Simulation summary

[DFT-PBEsol] nickel carbodiimide (R-3m), (0001) in-plane biaxial strain of -4.5%, no out-of-plane cell relaxation: magnetization M = 0.0 μ_B/atom
[r2SCAN+D3(BJ)-ATM] BeZnTeSe (Pmc21): harmonic average of the effective mass of holes over crystal directions = 0.410 mₑ
[DFT (LDA)] B4Cl3FSe4 (Amm2): harmonic average of the effective mass of holes over crystal directions = 0.656 mₑ, mixing energy relative to BSeF and BSeCl in the Amm2 structure = -2.162 meV/atom
[DFT-r2SCAN] AlBi3Ga3P (Pmm2): ΔH_f = -0.1 eV/atom
[DFT-HSE06] O8Pb3Zr (C222): effective mass of electrons = 0.29 mₑ
[GW (G0W0 from r2SCAN)] BeHg2Se5Zn2 (I-4m2): computed bandgap = 1.3 eV
[HSEsol] Li2LaGaO4 (I-42m): computed bandgap = 6.0 eV
[DFT-r2SCAN] BiCaO3 (R3), at p = 15 GPa: dilatation ΔV/V = -11.93 %